When orthorhombic K2Pt2Ge [#20] is calculated with r²SCAN, the bulk resistivity at room temperature is 43.6 μΩ cm.
We ran r²SCAN on the (111) surface plane of orthorhombic CdZnSbAs [#29] and found that its surface energy per unit area is 0.44 J/m².
When tetragonal trimagnesium diantimonide [#142] is calculated with HSE, the calculated Eg (direct) is 1.74 eV.
When monoclinic Hg5Zn7S12 [#4] is calculated with r2SCANh, the atomic volume is 21.9 Å³/atom.